First-principles data

When orthorhombic Ga₂Pt₂Ba in Fddd is calculated with r2SCAN, the average QTAIM charge of Ba is 1.36 e, the average QTAIM charge of Pt is -1.11 e and the average QTAIM charge of Ga is 0.43 e.
We ran r2SCAN on La2Ag2Ti3O10 in I4/mmm and found that its average QTAIM charge of Ag is 0.69 e, its average QTAIM charge of La is 2.17 e, its average QTAIM charge of Ti is 2.31 e and its average QTAIM charge of O is -1.26 e.
When monoclinic FeMnLaSrO₆ in Cm is calculated with r²SCAN+U, the average QTAIM charge of Sr is 1.62 e, the average QTAIM charge of La is 2.17 e, the average QTAIM charge of Mn is 1.99 e, the average QTAIM charge of Fe is 1.93 e and the average QTAIM charge of O is -1.28 e.
When orthorhombic ordered Ga₀.₅Al₀.₅PS₄ in P222 is calculated with r²SCAN+rVV10, the average QTAIM charge of Ga is 1.35 e, the average QTAIM charge of Al is 2.36 e, the average QTAIM charge of P is 1.47 e and the average QTAIM charge of S is -0.83 e.
We ran r²SCAN+rVV10 on monoclinic PdCo₂Ni₄Se₁₂ in C2/m and found that its average QTAIM charge of Ni is 0.46 e, its average QTAIM charge of Co is 0.54 e, its average QTAIM charge of Pd is 0.11 e and its average QTAIM charge of Se is -0.25 e.
We ran r²SCAN+U on tetragonal CrBiGeO₆ in P4₂nm and found that its average QTAIM charge of Bi is 2.66 e, its average QTAIM charge of Cr is 1.94 e, its average QTAIM charge of Ge is 2.56 e and its average QTAIM charge of O is -1.19 e.
We ran r2SCAN on Na7O2I2Cl in I4/mmm and found that its average QTAIM charge of Na is 0.85 e, its average QTAIM charge of O is -1.62 e, its average QTAIM charge of I is -0.88 e and its average QTAIM charge of Cl is -0.94 e.
When monoclinic AlV₈Ge₂ in C2/m is calculated with r2SCAN, the average QTAIM charge of V is 0.30 e, the average QTAIM charge of Al is 0.07 e and the average QTAIM charge of Ge is -1.25 e.
When Ac2WN4 in C2/m is calculated with r2SCAN, the average QTAIM charge of Ac is 2.10 e, the average QTAIM charge of W is 2.33 e and the average QTAIM charge of N is -1.63 e.
We ran r²SCAN+rVV10 on CsKAgI3 in P21/m and found that its average QTAIM charge of Cs is 0.82 e, its average QTAIM charge of K is 0.82 e, its average QTAIM charge of Ag is 0.31 e and its average QTAIM charge of I is -0.65 e.
When hexagonal GaPd₆Sb₂ in P6̄2m is calculated with r2SCAN, the average QTAIM charge of Pd is -0.27 e, the average QTAIM charge of Ga is 0.61 e and the average QTAIM charge of Sb is 0.51 e.
When monoclinic SrGe₂F₆ in C2/m is calculated with r²SCAN+rVV10, the average QTAIM charge of Sr is 1.76 e, the average QTAIM charge of Ge is 1.48 e and the average QTAIM charge of F is -0.79 e.
We ran r2SCAN on monoclinic Zn₁₁CaGe in C2/m and found that its average QTAIM charge of Ca is 1.35 e, its average QTAIM charge of Zn is -0.07 e and its average QTAIM charge of Ge is -0.58 e.
We ran r2SCAN on tetragonal In₃Pt₁₂Ge in P4/mmm and found that its average QTAIM charge of Pt is -0.35 e, its average QTAIM charge of In is 1.14 e and its average QTAIM charge of Ge is 0.82 e.
When monoclinic U₂PaK₃As₆ in C2/m is calculated with r²SCAN+rVV10, the average QTAIM charge of K is 0.77 e, the average QTAIM charge of Pa is 1.90 e, the average QTAIM charge of U is 1.75 e and the average QTAIM charge of As is -1.29 e.
When monoclinic MnCaP₂O₇ in P2₁/c is calculated with r²SCAN+U, the average QTAIM charge of Ca is 1.70 e, the average QTAIM charge of Mn is 1.59 e, the average QTAIM charge of P is 3.88 e and the average QTAIM charge of O is -1.58 e.
When tetragonal Hf₂MgSc₉ in P4/mmm is calculated with r2SCAN, the average QTAIM charge of Sc is 0.71 e, the average QTAIM charge of Mg is -0.91 e and the average QTAIM charge of Hf is -2.75 e.
When orthorhombic Zn₅Co₅La₂ in Pmmm is calculated with r2SCAN, the average QTAIM charge of La is 1.39 e, the average QTAIM charge of Co is -0.32 e and the average QTAIM charge of Zn is -0.24 e.
When orthorhombic Cu₂BaSi in Pmmn is calculated with r2SCAN, the average QTAIM charge of Ba is 1.17 e, the average QTAIM charge of Cu is -0.29 e and the average QTAIM charge of Si is -0.58 e.
We ran r²SCAN+rVV10 on orthorhombic ScLa₃Se₄ in Cmmm and found that its average QTAIM charge of La is 1.50 e, its average QTAIM charge of Sc is 1.62 e and its average QTAIM charge of Se is -1.53 e.
When orthorhombic Sn₃NiLa in Pmn2₁ is calculated with r2SCAN, the average QTAIM charge of La is 1.41 e, the average QTAIM charge of Ni is -0.63 e and the average QTAIM charge of Sn is -0.26 e.
When orthorhombic Rh₂SiSb in Pmc2₁ is calculated with r2SCAN, the average QTAIM charge of Rh is -0.68 e, the average QTAIM charge of Si is 0.80 e and the average QTAIM charge of Sb is 0.55 e.
We ran r²SCAN+rVV10 on trigonal Cu₂BaGeSe₄ in P3₁21 and found that its average QTAIM charge of Ba is 1.46 e, its average QTAIM charge of Cu is 0.40 e, its average QTAIM charge of Ge is 0.99 e and its average QTAIM charge of Se is -0.81 e.
When WCo8 in I4/mmm is calculated with r2SCAN, the average QTAIM charge of W is 0.56 e and the average QTAIM charge of Co is -0.07 e.